Calculated properties

Lu2HfN3 (P-3m1) by PBEsol → C33 425.9 GPa, C44 181.5 GPa, Hill-averaged Poisson ratio 0.191, longitudinal sound speed in the polycrystalline material 5.908 km s⁻¹, vt (polycrystal) 3.652 km s⁻¹, elastic-constant Debye temperature TD 519.0 K
CsAuZnTe₂ (No. 67) by evGW0@PBEsol → theoretical E_gap 2.33 eV
magnesium selenate (No. 82), (001) in-plane biaxial strain of +1.5%, no out-of-plane cell relaxation by PBEsol → frequency of the lowest Γ-point optical mode (negative values denote imaginary frequencies) 90.34 cm⁻¹, average high-frequency dielectric constant 2.168, n_avg (long-wavelength limit, mean over directions) 1.472, birefringence (ne − no) 0.004
ScBiOS₂ (No. 46) by BLYP → theoretical E_gap 0.63 eV
cerium oxyselenide (No. 164), fixed Ce₂O₂S cell by SOGGA → theoretical E_gap 0.00 eV
HfRuIrSi₂ (No. 119) by HSE06 → B0 226 GPa
Rb₂MgCdF₆ (No. 225), biaxially strained by +1.5% in the (001) plane by HSE06 → theoretical E_gap 7.26 eV
Ca₄Mg₂SbAsBi₂ (No. 8) by r2SCAN → frequency of the lowest Γ-point optical mode (negative values denote imaginary frequencies) 51.00 cm⁻¹